- Hf₂TiNbGe₂ [P4₂/mmc]: anisotropic Eliashberg theory in PBEsol superconducting temperature by anisotropic Eliashberg theory 1.1 K